Calculated properties

We ran ωB97X-D3(BJ) on the transition state for the gas-phase protolysis reaction Ti(CH3O)I3 + CH3OH → Ti(CH3O)2I2 + HI (singlet pathway) and found that its interatomic distance R(Ti-I) of the cleaving bond is 3.62 angstrom, its MBO(Ti–I) for the breaking bond is 0.20, its interatomic distance R(H-O) of the cleaving bond is 1.19 angstrom, its MBO(H–O) for the breaking bond is 0.42, its forming Ti–O bond length is 1.89 angstrom and its Mayer bond order of the incipient Ti···O bond is 0.69.